According to HSE06 (Psi4), the insertion reaction of SiH(OH) with the H₃Si–SnH₃ σ bond has an insertion barrier height of 8.98 kJ mol⁻¹, a ΔrE of -172.75 kJ mol⁻¹ and a singlet-to-triplet excitation energy of the inserting species of 140.61 kJ mol⁻¹.
According to r2SCAN (our DFT code, on a learned potential's structure), a (10-11) ruthenium grain boundary with oxygen in interstice 3 and the compressed host atom removed has a RA product of 0.9235 fΩ m².
According to PET-MAD (a learned potential), Na diffusion via the O-Si⁴⁺-O pathway in amorphous SiO₂ (model D, site 18, Si-O-Si bond angles of 116° and 148°) has a ΔE of the hop of 1.65 eV and a migration barrier height ΔEm of 3.81 eV.
At the r²SCAN level, the In-for-Si substitution in layer 1 of a-Ti₀.₅₀Si₀.₅₀/Si interface sample 11 (site 1, NN: 3 Ti + 3 Si) shows an added volume ΔV from the dopant of 7.42 Å³, an energy remaining after the dopant is removed of 0.00091 eV and an absolute residual volume change after dopant removal of 0.13 Å³.
At the a tunnelling model on r2SCAN (VASP, unrelaxed) level, substitutional As on Si site 2 of plane 4, with 4 Si nearest neighbors, in sample 11 of an amorphous Ti₀.₅₀Si₀.₅₀ contact to Si shows a log10(ρc [Ω·cm²]) of -9.48.
At the PET-MAD (a learned potential, unrelaxed) level, the Ga-for-Si substitution in layer 2 of a-Ti₀.₅₀Si₀.₅₀/Si interface sample 23 (site 4, NN: 2 Ti + 3 Si) shows an E_seg (bulk → site) of -0.397 eV.
At the r2SCAN (VASP, relaxed) level, the Sn-for-Si substitution in layer 1 of a-Ti₀.₅₀Si₀.₅₀/Si interface sample 7 (site 3, NN: 4 Ti + 2 Si) shows an E_seg (bulk → site) of -0.115 eV, an n-SBH change of -0.0167 eV and an added volume ΔV from the dopant of 5.91 Å³.
At the PET-MAD (a learned potential) level, oxygen on a monolayer of Re on Ru on Os(0001) at +7% strain shows a ΔE_ads(O, θ = 1/4 ML) of -5.18 eV, a differential Ead of O (θ from 1/4 to 1/2 ML) of -5.00 eV, a differential adsorption energy of oxygen on going from 1/2 to 1 monolayer of -4.18 eV and a frequency of the oxygen vibration normal to the surface at 1/4 ML coverage of 489 1/cm.
At the kinetic Monte Carlo on r2SCAN (our DFT code) level, O/W(110) (3 L O₂ at 350 K) shows an O* coverage of 0.085 ML.
According to the mean of r2SCAN and BEEF-vdW, O_ads on Pt(111) covered with one monolayer of Tc has a ΔE_ads(O, θ = 1/4 ML) of -3.84 eV, a differential Ead of O (θ from 1/4 to 1/2 ML) of -3.41 eV, a differential adsorption energy of oxygen on going from 1/2 to 1 monolayer of -3.03 eV, a work function change at 1/4 ML of -0.13 eV, a frequency of the oxygen vibration normal to the surface at 1/4 ML coverage of 466 1/cm and an energy change ΔE for reversing the order of the top two layers beneath an oxygen adlayer of 0.64 eV atom⁻¹.
At the PET-MAD (a learned potential, unrelaxed) level, P for Si in the film (site 1, with 2 Ti and 3 Si as neighbours) at a contact of amorphous Ti0.33Si0.67 on Si, sample 1 shows an E_seg (bulk → site) of -0.708 eV.
At the PET-MAD (a learned potential) level, C migration along Si³⁺-O-Si⁴⁺ at the Si(110)/SiO₂ interface under -0.1% strain (model A, across site 12, Si-O-Si angle 141°) shows a formation energy with respect to the atom in crystalline silicon of 4.40 eV and a migration barrier height ΔEm of 0.766 eV.